Computed values

Cs2RbTaSe8 (I-42m) by DFT-PBE (remark: doubtful: it includes the strain energy of another functional's geometry) => E_f -0.69 eV per atom